Calculated properties

Rb2SrO2 in P-3m1, trigonal by DFT-r2SCAN -> calculated minimum direct energy gap 0.592 eV
MgCd2ZnO4 in Pmm2, orthorhombic by mBJ -> calculated minimum direct energy gap 2.112 eV